At the HSE06 level, Mg2PdAl (space group P63/mmc) (remark: without LO-TO splitting) shows a top zone-centre optical mode of 319 cm-1.
According to PET-OMat-S (machine-learned potential), CoCu8 (space group I4/mmm) (remark: without LO-TO splitting) has a top zone-centre optical mode of 229 cm-1.
According to r2SCAN, Na2InGaSe4 (space group I-4) (remark: without LO-TO splitting) has a top zone-centre optical mode of 254 cm-1.
According to rev-vdW-DF2, AlInSi2Te6 (space group P312, #149) (remark: without LO-TO splitting) has a top zone-centre optical mode of 477 cm-1.
According to PET-MAD-S 1.6+D3(BJ) (machine-learned potential), In3Al2Sb2As3 (space group Imm2) (remark: without LO-TO splitting) has a top zone-centre optical mode of 350 cm-1.
According to MEAM (force field), CrCo3 (space group Pmmm, #47) (remark: without LO-TO splitting) has a top zone-centre optical mode of 242 cm-1.
According to PBEsol, Zr3TiSe8 (space group Cmmm) (remark: without LO-TO splitting) has a top zone-centre optical mode of 265 cm-1.
According to EAM (force field), Co3PdPt2 (space group Amm2, #38) (remark: without LO-TO splitting) has a top zone-centre optical mode of 261 cm-1.
According to SevenNet-0 (machine-learned potential), In2Ga2As3Sb (space group Fmm2) (remark: without LO-TO splitting) has a top zone-centre optical mode of 206 cm-1.
At the MACE-MPA-0 (machine-learned potential) level, Mg2HgZnS4 (space group P3m1, #156) (remark: without LO-TO splitting) shows a top zone-centre optical mode of 360 cm-1.
According to HSE06, Cu2TeSe6 (space group P-31m, #162) (remark: without LO-TO splitting) has a top zone-centre optical mode of 180 cm-1.
At the r2SCAN level, Lu2CN2O2 (space group P-3m1, #164) (remark: without LO-TO splitting) shows a top zone-centre optical mode of 2171 cm-1.
At the PBEsol level, Hf4MoIr3 (space group I4/mmm) (remark: without LO-TO splitting) shows a top zone-centre optical mode of 219 cm-1.
At the LDA level, MnFe2PtNi4 (space group P4/mmm) (remark: without LO-TO splitting) shows a top zone-centre optical mode of 285 cm-1.
According to PET-OMAD-S (machine-learned potential), Al3N2As (space group I-4m2, #119) ((001)-plane biaxial strain: -1.5%) (remark: without LO-TO splitting) has a top zone-centre optical mode of 611 cm-1.
According to EAM (force field), Fe3Pt2Ni3 (space group R3m) (remark: without LO-TO splitting) has a top zone-centre optical mode of 289 cm-1.